Calculated properties

Q: What does PBE0-D3(BJ)/SMD//B3LYP-D4 with no outer waters give for the ligand substitution [Au(H2O)2]⁺ + C3H3N2⁻ → [Au(C3H4N2)(OH)] + H2O in aqueous solution (ligand, in any protonation state: imidazole) (remark: the same calculation in ωB97M-V/SMD missed its lab check; the method's mean absolute error on like measurements is 8.8 log units)?
A: The log K for binding at 25 °C is 30.1.

Task: estimate the r2SCAN-D4/SMD//B3LYP-D4 with no outer waters result for the aqueous equilibrium [Fe(H2O)6]²⁺ + C4H4O6²⁻ ⇌ [Fe(C4H4O6)(H2O)3] + 3 H2O (ligand, in any protonation state: L-tartrate) (remark: the same calculation in ωB97M-V/SMD missed its lab check; the method's mean absolute error on like measurements is 8.8 log units).
Answer: log K for binding at 25 °C 10.2